First-principles data

r²SCAN gives an O vacancy near the interface of amorphous ZrO2 on amorphous Al2O3 (1.8 Å into the amorphous ZrO2 from interface 1) (remark: one site in one model; the glass itself may hold the carrier; the same calculation in HSE06 missed its lab check) a transition level above valence band of amorphous ZrO2 (+1/0) of 3.79 eV.

r²SCAN predicts that missing O atom near the interface of amorphous ZrO2 with amorphous SiO2 (in the amorphous ZrO2, 0.3 Å away from interface 1) (remark: one site in one model; a lower structure may be missing; the same calculation in HSE06 missed its lab check) has a transition level above valence band of amorphous ZrO2 (+2/0) of 2.54 eV.